Formula  Method  d(Ti-Cl) to the leaving ligand in the reactant [Å]  sum of Wiberg-Mayer bond orders to the leaving ligand  Relaxed force constant (1/compliance constant) of the scissile bond [N/m]  QTAIM charge of the leaving ligand in the reactant [e]  Electronic dissociation energy with fragments kept at their geometries in the reactant [kJ mol⁻¹]
the gas-phase reaction TiCl2(OiPr)2 → TiCl(OiPr)2 + Cl  PBE0-D3(BJ)  2.219  0.90  224  -0.62  455
gas-phase reaction TiCl3 → TiCl2 + Cl  PBE0-D3(BJ)  2.190  0.99  248  -0.60  455